Computed values

According to DFT (r2SCAN), the (130) surface of SrMg2Au (Cmcm) has an E_vac − EF of 3.23 eV.

At the derived from displacements and Berry phases for the dielectric response (r²SCAN+U) level, Mn2Ti3O8 (#12) shows a frequency of the softest polar mode of 141 1/cm.

At the DFT-PBEsol level, Cr2Ru (#227) shows a calculated density of 9.53 g/cm^3, a formation energy ΔEcp relative to the most competing phases of 36 meV atom⁻¹ and a Fermi-level density of states of 0.77 per eV per atom.

According to revTPSS, melilite-type Ca2BeSi2O7 has an E_f of -3.03 eV/atom.

At the DFT (r2SCAN) level, rhombohedral aluminum carbide (#166) shows a calculated density of 2.98 g/cm^3 and a formation energy ΔEcp relative to the most competing phases of -208 meV atom⁻¹. In experiments on it, the density is 2.95 g/cm³ (D71).

At the Boltzmann equation in r²SCAN level, scheelite-type yttrium orthovanadate (#88) shows a proportion of κL due to wave-like phonon tunnelling at 300 K (Boltzmann equation, r2SCAN) of 5.35 %, a κL,max/κL,min at 300 K (r2SCAN, BTE) of 1.24, a minimum over directions of the lattice thermal conductivity κl at 300 K from r2SCAN Boltzmann transport of 6.43 W m-1 K-1, a r2SCAN Boltzmann-equation mean phonon linewidth relative to frequency at 300 K of 1.56 %, a directionally averaged lattice thermal conductivity κL at 300 K from the r2SCAN phonon BTE of 7.48 W m-1 K-1 and a r2SCAN orientationally averaged lattice thermal conductivity κ_lat for 20 nm grains at 300 K of 3.75 W m-1 K-1. As measured, YVO4 (I41/amd) has a thermal conductivity of 9.5 W/(m K) (single crystal, along c, undoped, approximate literature average).

At the DFT (r2SCAN) level, MnPt5 (Cmmm) shows a shear modulus of 85 GPa and a Young's modulus E of 228 GPa.

At the DFT (r2SCAN) level, In6IrO12 (R-3) shows a mean atomic volume of 12.2 A^3/atom.